DFT results

Calculations on an O atom (bonded to 1 In and 2 Ga; 3.12 Å from the defect) at an O vacancy (charge 0; the missing O was bonded to 1 In and 2 Ga; nearest metals Ga at 1.7 Å, In at 1.9 Å, Ga at 2.4 Å, In at 3.3 Å and Ga at 3.4 Å) in amorphous InGaZnO$_{4}$ cooled from the melt at 3 K/ps with HSE06 on r2SCAN geometries (remark: such values missed their lab check; a learned potential made the glass) yield a ¹⁷O NMR quadrupolar coupling parameter C_Q of 5.78 MHz.